La4Sc3AlO12 [P-1] by DD-RSH-CAM with spin-orbit coupling -> calculated minimum direct energy gap less the fundamental gap with the dielectric-dependent range-separated hybrid DD-RSH-CAM 0.00 eV
3C-silicon carbide by DD-RSH-CAM -> calculated minimum direct energy gap less the fundamental gap with the dielectric-dependent range-separated hybrid DD-RSH-CAM 3.51 eV
zinc blende aluminum antimonide by DD-RSH-CAM with spin-orbit coupling -> calculated minimum direct energy gap less the fundamental gap with the dielectric-dependent range-separated hybrid DD-RSH-CAM 0.63 eV
Zr₅Mg₂O₁₂ [P-1, #2] by DD-RSH-CAM with spin-orbit coupling -> calculated minimum direct energy gap less the fundamental gap with the dielectric-dependent range-separated hybrid DD-RSH-CAM 0.06 eV
CdGeTeSe [P3m1, #156] by DD-RSH-CAM with spin-orbit coupling -> calculated minimum direct energy gap less the fundamental gap with the dielectric-dependent range-separated hybrid DD-RSH-CAM 0.32 eV
SnF3 [R-3] by DD-RSH-CAM with spin-orbit coupling -> calculated minimum direct energy gap less the fundamental gap with the dielectric-dependent range-separated hybrid DD-RSH-CAM 0.29 eV
yttrium borate [R-3c, #167] by DD-RSH-CAM with spin-orbit coupling -> calculated minimum direct energy gap less the fundamental gap with the dielectric-dependent range-separated hybrid DD-RSH-CAM 0.23 eV
Cs₂TeSe₂ [Cmc2₁, #36] by DD-RSH-CAM with spin-orbit coupling -> calculated minimum direct energy gap less the fundamental gap with the dielectric-dependent range-separated hybrid DD-RSH-CAM 0.03 eV
BiGeAsO6 [P312] by DD-RSH-CAM with spin-orbit coupling -> calculated minimum direct energy gap less the fundamental gap with the dielectric-dependent range-separated hybrid DD-RSH-CAM 0.04 eV
CuBe2BSe4 [I-42m] by DD-RSH-CAM with spin-orbit coupling -> calculated minimum direct energy gap less the fundamental gap with the dielectric-dependent range-separated hybrid DD-RSH-CAM 0.00 eV
Sc₂LuNdO₆ [Pmc2₁, #26] by DD-RSH-CAM (remark: 4f levels left out) -> calculated minimum direct energy gap less the fundamental gap with the dielectric-dependent range-separated hybrid DD-RSH-CAM 0.07 eV
Al₆Mg₅O₁₄ [P-1, #2] by DD-RSH-CAM -> calculated minimum direct energy gap less the fundamental gap with the dielectric-dependent range-separated hybrid DD-RSH-CAM 0.01 eV
MgSi₃C₂N₂ [Pmn2₁, #31] by DD-RSH-CAM -> calculated minimum direct energy gap less the fundamental gap with the dielectric-dependent range-separated hybrid DD-RSH-CAM 0.24 eV
CdI [R-3m, #166] by DD-RSH-CAM with spin-orbit coupling -> calculated minimum direct energy gap less the fundamental gap with the dielectric-dependent range-separated hybrid DD-RSH-CAM 0.00 eV
SnHfO₄ [Cmmm, #65] by DD-RSH-CAM with spin-orbit coupling -> calculated minimum direct energy gap less the fundamental gap with the dielectric-dependent range-separated hybrid DD-RSH-CAM 0.00 eV
BeAl4S7 [C2/m] by DD-RSH-CAM -> calculated minimum direct energy gap less the fundamental gap with the dielectric-dependent range-separated hybrid DD-RSH-CAM 0.00 eV
ZnMg₂Li₃As₃ [I-4m2, #119] by DD-RSH-CAM with spin-orbit coupling -> calculated minimum direct energy gap less the fundamental gap with the dielectric-dependent range-separated hybrid DD-RSH-CAM 0.36 eV
Be₂ZnSe₃ [R3m, #160] by DD-RSH-CAM with spin-orbit coupling -> calculated minimum direct energy gap less the fundamental gap with the dielectric-dependent range-separated hybrid DD-RSH-CAM 0.64 eV
BaSr3Sc2Ga2O10 [P-62c] by DD-RSH-CAM with spin-orbit coupling -> calculated minimum direct energy gap less the fundamental gap with the dielectric-dependent range-separated hybrid DD-RSH-CAM 0.06 eV
GeSi₃C₄ [Pmn2₁, #31] by DD-RSH-CAM with spin-orbit coupling -> calculated minimum direct energy gap less the fundamental gap with the dielectric-dependent range-separated hybrid DD-RSH-CAM 0.27 eV
CdAg₂SiTe₂Se₂ [C2, #5] by DD-RSH-CAM with spin-orbit coupling -> calculated minimum direct energy gap less the fundamental gap with the dielectric-dependent range-separated hybrid DD-RSH-CAM 0.00 eV
MgK₆Cl₈ [Fm-3m, #225] by DD-RSH-CAM -> calculated minimum direct energy gap less the fundamental gap with the dielectric-dependent range-separated hybrid DD-RSH-CAM 0.03 eV
Rb2SnTe4 [P21/m] by DD-RSH-CAM with spin-orbit coupling -> calculated minimum direct energy gap less the fundamental gap with the dielectric-dependent range-separated hybrid DD-RSH-CAM 0.33 eV
GaRbTe₂ [C2/c, #15] by DD-RSH-CAM with spin-orbit coupling -> calculated minimum direct energy gap less the fundamental gap with the dielectric-dependent range-separated hybrid DD-RSH-CAM 0.46 eV
AlGaCu₂Se₄ [I-4, #82] by DD-RSH-CAM with spin-orbit coupling -> calculated minimum direct energy gap less the fundamental gap with the dielectric-dependent range-separated hybrid DD-RSH-CAM 0.00 eV
Sc2O3 [R-3c] by DD-RSH-CAM -> calculated minimum direct energy gap less the fundamental gap with the dielectric-dependent range-separated hybrid DD-RSH-CAM 0.17 eV
CuBe2GaTe4 [I-4] by DD-RSH-CAM with spin-orbit coupling -> calculated minimum direct energy gap less the fundamental gap with the dielectric-dependent range-separated hybrid DD-RSH-CAM 0.28 eV
Al₂LiPS₂ [Pnnm, #58] by DD-RSH-CAM -> calculated minimum direct energy gap less the fundamental gap with the dielectric-dependent range-separated hybrid DD-RSH-CAM 0.10 eV
HfPtO₄ [Cmmm, #65] by DD-RSH-CAM with spin-orbit coupling -> calculated minimum direct energy gap less the fundamental gap with the dielectric-dependent range-separated hybrid DD-RSH-CAM 0.00 eV
Ta₂Zn₄O₉ [P-3c1, #165] by DD-RSH-CAM with spin-orbit coupling -> calculated minimum direct energy gap less the fundamental gap with the dielectric-dependent range-separated hybrid DD-RSH-CAM 0.08 eV
CuBS₂ [Pna2₁, #33] by DD-RSH-CAM with spin-orbit coupling -> calculated minimum direct energy gap less the fundamental gap with the dielectric-dependent range-separated hybrid DD-RSH-CAM 0.20 eV
Ra2SiO4 [C2/m] by DD-RSH-CAM with spin-orbit coupling -> calculated minimum direct energy gap less the fundamental gap with the dielectric-dependent range-separated hybrid DD-RSH-CAM 0.18 eV